Compound, Space group, Functional, Result
antifluorite CoLi6O4, -, r2SCAN+U, "valence-band hole effective mass within the ab plane 5.2 m0; c-axis hole mass mh,c 7.5 m0"
H-phase CSTi2, -, DFT-r2SCAN, mean Bader effective charge QB of Ti 1.66 e; mean Bader effective charge QB of C -2.03 e; mean Bader effective charge QB of S -1.29 e
Cu2Sc2Ge4O13, P21/m, DFT-r2SCAN, calculated band gap 1.98 eV
monoclinic AgAuSb4, P2_1/c, r2SCAN+rVV10, g(EF) 0.41 per eV per atom
hexagonal RuY8, P-62m, DFT-r2SCAN, Vzz(Ru) 2.38 ×10²¹ V/m²; EFG asymmetry (Ru) 0.28; absolute value of eQV_zz/h at the ruthenium nucleus 26.5 MHz; highest zero-field quadrupole resonance frequency of the Ru nuclei 7.83 MHz
tetragonal Co4Pt3, I4/mmm, DFT-r2SCAN, g(EF) 0.76 per eV per atom
orthorhombic C6H4CoN4O2, P2_12_12_1, r2SCAN+rVV10, formation energy per atom -0.15 eV atom⁻¹
hexagonal Al3C6Hf4, P6_3/mmc, DFT-r2SCAN, elastic constant C11 465 GPa; elastic constant C12 120 GPa; elastic constant C13 95.9 GPa; elastic constant C33 405 GPa; elastic constant C44 189 GPa